Computed values

With r2SCAN+rVV10, we obtain for TlSbP2Se6 [P21] a per-atom electron population of the occupied Tl(6s) states of 1.9, a DOS-weighted average of E − E_VBM over occupied Tl 6s states of -4.01 eV, a per-atom electron population of the occupied Tl(6p) states of 1.0, a per-atom electron population of the occupied Sb(5s) states of 1.9, a DOS-weighted average of E − E_VBM over occupied Sb 5s states of -8.33 eV and a per-atom electron population of the occupied Sb(5p) states of 2.4.
Calculations on BaMoTeO₅F₂ [P2₁/c, monoclinic] with r2SCAN yield a per-atom electron population of the occupied Te(5p) states of 1.8, a DOS-weighted average of E − E_VBM over occupied Te 5p states of -4.08 eV, a per-atom electron population of the occupied O(2p) states of 4.9, a DOS-weighted average of E − E_VBM over occupied O 2p states of -2.46 eV, a per-atom electron population of the occupied F(2p) states of 5.7 and a DOS-weighted average of E − E_VBM over occupied F 2p states of -2.78 eV.
Calculations on KMo5O13 [P21] with r2SCAN+U yield a per-atom electron population of the occupied K(3p) states of 6.0, a DOS-weighted average of E − E_VBM over occupied K 3p states of -12.85 eV, a per-atom electron population of the occupied Mo(4d) states of 3.5, a DOS-weighted average of E − E_VBM over occupied Mo 4d states of -5.00 eV, a per-atom electron population of the occupied O(2p) states of 4.8 and a DOS-weighted average of E − E_VBM over occupied O 2p states of -4.22 eV.
Calculations on Mg₅TiZn₆ [Cmmm, orthorhombic] with r2SCAN yield a per-atom electron population of the occupied Ti(3d) states of 3.5, an occupied Ti 3d band center relative to the Fermi level of -1.36 eV, a per-atom electron population of the occupied Zn(3d) states of 10 and an occupied Zn 3d band center relative to the Fermi level of -7.61 eV.
Calculations on C₁₂H₁₀Br₂N₂Zn [P-1, triclinic] with r2SCAN+rVV10 yield a per-atom electron population of the occupied N(2p) states of 3.7, a DOS-weighted average of E − E_VBM over occupied N 2p states of -4.53 eV, a per-atom electron population of the occupied H(1s) states of 0.7, a DOS-weighted average of E − E_VBM over occupied H 1s states of -5.66 eV, a per-atom electron population of the occupied Zn(3d) states of 10 and a DOS-weighted average of E − E_VBM over occupied Zn 3d states of -4.89 eV.
Calculations on Fe₂Rh₄GaAl [P4/mmm, tetragonal] with r2SCAN yield a per-atom electron population of the occupied Ga(4p) states of 2.4, an occupied Ga 4p band center relative to the Fermi level of -4.53 eV, a per-atom electron population of the occupied Al(3p) states of 2.3 and an occupied Al 3p band center relative to the Fermi level of -4.47 eV.
With r2SCAN, we obtain for Y₄ZnGa₃ [Pmm2, orthorhombic] a per-atom electron population of the occupied Y(4d) states of 2.0, an occupied Y 4d band center relative to the Fermi level of -1.47 eV, a per-atom electron population of the occupied Zn(3d) states of 9.9, an occupied Zn 3d band center relative to the Fermi level of -7.06 eV, a per-atom electron population of the occupied Ga(4s) states of 1.1 and an occupied Ga 4s band center relative to the Fermi level of -6.17 eV.
Calculations on K₂AgPu₃O₁₂ [R-3m, rhombohedral] with r2SCAN+U yield a per-atom electron population of the occupied K(3p) states of 6.0, a DOS-weighted average of E − E_VBM over occupied K 3p states of -11.74 eV, a per-atom electron population of the occupied Ag(4d) states of 9.9, a DOS-weighted average of E − E_VBM over occupied Ag 4d states of -1.35 eV, a per-atom electron population of the occupied Pu(6d) states of 1.6 and a DOS-weighted average of E − E_VBM over occupied Pu 6d states of -3.59 eV.
Calculations on CaLa₆Se₈ [Fm-3m, cubic] with r2SCAN+rVV10 yield a per-atom electron population of the occupied La(5d) states of 2.0, a per-atom electron population of the occupied La(4f) states of 0.2, an occupied La 4f band center relative to the Fermi level of -2.74 eV, a per-atom electron population of the occupied Se(4p) states of 4.6 and an occupied Se 4p band center relative to the Fermi level of -3.94 eV.
With r2SCAN, we obtain for Sc2Pd4Au3 [C2/m] a per-atom electron population of the occupied Sc(3d) states of 1.7, an occupied Sc 3d band center relative to the Fermi level of -2.82 eV, a per-atom electron population of the occupied Pd(4d) states of 9.4, an occupied Pd 4d band center relative to the Fermi level of -2.81 eV, a per-atom electron population of the occupied Au(5d) states of 9.7 and an occupied Au 5d band center relative to the Fermi level of -4.77 eV.
Calculations on NaTa₃N₅ [Cmcm, orthorhombic] with r2SCAN yield a per-atom electron population of the occupied Ta(5d) states of 2.7, an occupied Ta 5d band center relative to the Fermi level of -5.68 eV, a per-atom electron population of the occupied N(2p) states of 4.2 and an occupied N 2p band center relative to the Fermi level of -5.05 eV.
With r2SCAN+U, we obtain for Fe₂Nb₂O₇ [C2/m, monoclinic] a per-atom electron population of the occupied Fe(3d) states of 6.1, a DOS-weighted average of E − E_VBM over occupied Fe 3d states of -3.49 eV, a per-atom electron population of the occupied Nb(4d) states of 2.6, a DOS-weighted average of E − E_VBM over occupied Nb 4d states of -5.36 eV, a per-atom electron population of the occupied O(2p) states of 4.9 and a DOS-weighted average of E − E_VBM over occupied O 2p states of -4.17 eV.
With r2SCAN, we obtain for RhZn₂In [I-4m2, tetragonal] a per-atom electron population of the occupied In(5p) states of 3.0 and an occupied In 5p band center relative to the Fermi level of -3.94 eV.
With r2SCAN, we obtain for LaMnOSe2 [C2/m] a per-atom electron population of the occupied O(2p) states of 4.8, an occupied O 2p band center relative to the Fermi level of -4.39 eV, a per-atom electron population of the occupied Se(4p) states of 4.6 and an occupied Se 4p band center relative to the Fermi level of -2.99 eV.
With r2SCAN, we obtain for Tl₃AuO₆ [P-1, triclinic] a per-atom electron population of the occupied O(2p) states of 4.9 and an occupied O 2p band center relative to the Fermi level of -2.60 eV.
Calculations on NbRhS4 [Pmn21] with r2SCAN+rVV10 yield a per-atom electron population of the occupied Rh(4d) states of 7.7, a DOS-weighted average of E − E_VBM over occupied Rh 4d states of -3.18 eV, a per-atom electron population of the occupied Nb(4d) states of 3.9, a per-atom electron population of the occupied S(3p) states of 4.4 and a DOS-weighted average of E − E_VBM over occupied S 3p states of -3.14 eV.
With r2SCAN+U, we obtain for Fe₃Al₂Si₃O₁₂ [Cc, monoclinic] a per-atom electron population of the occupied O(2p) states of 5.2 and a DOS-weighted average of E − E_VBM over occupied O 2p states of -4.44 eV.
With r2SCAN+rVV10, we obtain for La₃SnSb [Cmmm, orthorhombic] a per-atom electron population of the occupied La(5d) states of 2.1, an occupied La 5d band center relative to the Fermi level of -1.60 eV, a per-atom electron population of the occupied La(4f) states of 0.1, an occupied La 4f band center relative to the Fermi level of -1.25 eV, a per-atom electron population of the occupied Sn(5s) states of 1.3 and an occupied Sn 5s band center relative to the Fermi level of -6.88 eV.
Calculations on Cs2GeCl6 [Fm-3m] with r2SCAN+rVV10 yield a per-atom electron population of the occupied Cs(5p) states of 6.0, a DOS-weighted average of E − E_VBM over occupied Cs 5p states of -5.67 eV, a per-atom electron population of the occupied Ge(4s) states of 1.1, a DOS-weighted average of E − E_VBM over occupied Ge 4s states of -8.97 eV, a per-atom electron population of the occupied Ge(4p) states of 2.0 and a per-atom electron population of the occupied Cl(3p) states of 5.5.
With r2SCAN, we obtain for AgAl3 [R-3m] a per-atom electron population of the occupied Ag(4d) states of 9.8, an occupied Ag 4d band center relative to the Fermi level of -5.81 eV, a per-atom electron population of the occupied Al(3p) states of 2.2 and an occupied Al 3p band center relative to the Fermi level of -4.42 eV.
Calculations on Y₂Rh₄Ga₃Ge [P-4m2, tetragonal] with r2SCAN yield a per-atom electron population of the occupied Y(4d) states of 1.8, an occupied Y 4d band center relative to the Fermi level of -2.67 eV, a per-atom electron population of the occupied Rh(4d) states of 8.4, an occupied Rh 4d band center relative to the Fermi level of -2.64 eV, a per-atom electron population of the occupied Ga(4s) states of 1.1 and an occupied Ga 4s band center relative to the Fermi level of -7.06 eV.
Calculations on InAlF4 [C2/c] with r2SCAN yield a per-atom electron population of the occupied In(5s) states of 1.7, a DOS-weighted average of E − E_VBM over occupied In 5s states of -1.91 eV, a per-atom electron population of the occupied In(5p) states of 0.6, a DOS-weighted average of E − E_VBM over occupied In 5p states of -4.33 eV, a per-atom electron population of the occupied Al(3p) states of 0.5 and a DOS-weighted average of E − E_VBM over occupied Al 3p states of -6.86 eV.
With r2SCAN, we obtain for Ti₂IrPd [Fm-3m, cubic] a per-atom electron population of the occupied Ti(3d) states of 2.8, an occupied Ti 3d band center relative to the Fermi level of -2.69 eV, a per-atom electron population of the occupied Ir(5d) states of 8.0, an occupied Ir 5d band center relative to the Fermi level of -3.80 eV, a per-atom electron population of the occupied Pd(4d) states of 9.2 and an occupied Pd 4d band center relative to the Fermi level of -4.11 eV.
With r2SCAN, we obtain for SrInIrO₆ [P-31c, trigonal] a per-atom electron population of the occupied O(2p) states of 4.9 and an occupied O 2p band center relative to the Fermi level of -2.72 eV.